Calculated properties

At the r²SCAN level, PtSO4 [C2/c] shows a ΔEf of -0.96 eV atom⁻¹.